transition-state theory on r2SCAN+rVV10 (no better than guessing on published processes) run on bare Cu(111) versus methylated amorphous SiO2 (a model of SiOCH), with 2.8 Si-CH3 and 1.4 OH per nm², initial uptake of RuO4 after the inhibitor methanesulfonic acid (100 Pa; a full layer wherever it stays), precursor at 10 Pa (remark: this method missed its lab check on sticking probabilities; first steps on ideal surfaces, not a film's selectivity; one patch of a glass that a learned potential made; the slab may have a lower form; this approach missed its lab check on selectivity; uptake on Cu(111) is rough; uptake on SiOCH may be too low) finished: decadic logarithm of the uptake rate ratio r(Cu(111))/r(SiOCH) at 150 °C = 0.0, decadic logarithm of the uptake rate ratio r(Cu(111))/r(SiOCH) at 250 °C = 0.2